When monoclinic Zr₈C₆Bi₅ [P2/m] is calculated with r2SCAN meta-GGA, the volume is 20 Å³ per atom. When tetragonal W₂Ru₄PdBeB₂ [P4/mbm] (non-spin-polarized) is calculated with r2SCAN meta-GGA, the volume is 12 Å³ per atom.